Computed values

rev-vdW-DF2 gives the cyclo[C(CH3)N(CH3)SiHN(CH3)] surface species on nickel (111) (remark: some starts fell apart, so it may be short-lived) a Si-H bond length within the adsorbate of 1.50 Å.
rev-vdW-DF2 gives SiH4 adsorbed on Si-terminated tetragonal MoSi2(112) precovered with 3.6 (Cp) per nm² (in-plane cell area 1.65 nm²) (remark: the search may have missed a lower arrangement of the layer) a Si-H bond length within the adsorbate of 1.49 Å.